DFT results

Within PBEsol, orthorhombic Pb2TiSnO6 (space group Amm2) (+3.6% shear, axes [010] and [001]) (remark: doubtful: the cells may differ in a second way, such as a distortion that only some of them made, so their differences needn't come from the stated change) is found to have a directional harmonic mean hole mass ⟨1/mh*⟩⁻¹ of 0.814 m0, an elastic strain energy of 2.277 meV atom⁻¹ and a shearing stress of 2.001 GPa. Within PBE, cubic LiReO4 (space group Fd-3m) is found to have a directional harmonic mean hole mass ⟨1/mh*⟩⁻¹ of 2.904 m0, a polycrystalline shear modulus in the Voigt-Reuss-Hill approximation of 10.48 GPa, an aggregate Young's modulus Y (VRH) of 28.52 GPa, a νH of 0.361 and a polycrystalline longitudinal sound velocity of 3.107 km/s. chalcopyrite AgAlTe2 (biaxial ε∥ = -0.8%, (001) plane) was studied in PBE, where its directional harmonic mean hole mass ⟨1/mh*⟩⁻¹ equals 0.249 m0, its elastic strain energy equals 0.596 meV atom⁻¹ and its average in-plane stress (tensile positive) equals -0.377 GPa. Within rSCAN, CuPt-ordered Ga2PAs (space group R3m) is found to have a directional harmonic mean hole mass ⟨1/mh*⟩⁻¹ of 0.168 m0. Within PBEsol, monoclinic GeSi3O8 (space group P2/m) (uniaxial strain ε = -1.6% along [100]) is found to have a directional harmonic mean hole mass ⟨1/mh*⟩⁻¹ of 1.248 m0, an elastic strain energy of 2.014 meV atom⁻¹ and a stress along the uniaxial loading direction (positive for tension) of -4.548 GPa. monoclinic MgZnSe2 (space group Cm) (uniaxial strain ε = -1.2% along [001]) was studied in GLLB-SC, where its directional harmonic mean hole mass ⟨1/mh*⟩⁻¹ equals 0.465 m0. monoclinic Cu2PbO2 (space group C2/c) (+1.12% shear, axes [001] and [010]) was studied in r2SCAN (remark: doubtful), where its directional harmonic mean hole mass ⟨1/mh*⟩⁻¹ equals 1.794 m0. Within rev-vdW-DF2, monoclinic GaAlBN3 (space group Cm) (remark: doubtful) is found to have a directional harmonic mean hole mass ⟨1/mh*⟩⁻¹ of 0.886 m0. Within PBEsol+U, VNbO4 (space group P21) is found to have a directional harmonic mean hole mass ⟨1/mh*⟩⁻¹ of 2.014 m0 and a maximum atom-resolved spin moment of 1.786 Bohr magnetons. Within vdW-DF-cx, h-BN (space group P63/mmc) (uniaxial strain ε = +1% along [1-100]) (remark: doubtful) is found to have a directional harmonic mean hole mass ⟨1/mh*⟩⁻¹ of 0.919 m0. trigonal Na3Li3Sb2 (space group P3m1) was studied in r2SCAN, where its directional harmonic mean hole mass ⟨1/mh*⟩⁻¹ equals 0.440 m0. Within mBJ, orthorhombic Sr2BiTaO6 (space group Pmm2) (using the Ba2BiTaO6 cell parameters) (remark: doubtful) is found to have a directional harmonic mean hole mass ⟨1/mh*⟩⁻¹ of 1.191 m0.